First-principles data

When Mg3PN3 (space group P63/mmc) is calculated with r2SCAN, the atomic volume is 12.9 Å³/atom.
We ran BEEF-vdW on AgCuHgSnTe4 (space group I-4) and found that its atomic volume is 34.1 Å³/atom.
We ran PBEsol on LiGeBiTe3 (space group P3m1) (remark: without LO-TO splitting) and found that its top zone-centre optical mode is 221 cm^-1.
When CoGaAl (space group P42/mmc) is calculated with PBEsol, the DOS near E_F (about ±0.2 eV) is 0.508 states/eV per atom, the G_VRH is 77.22 GPa, the E_Hill is 194.9 GPa, the elastic stiffness coefficient c11 is 272.2 GPa, the elastic stiffness coefficient c12 is 33.72 GPa and the elastic stiffness coefficient c13 is 73.89 GPa.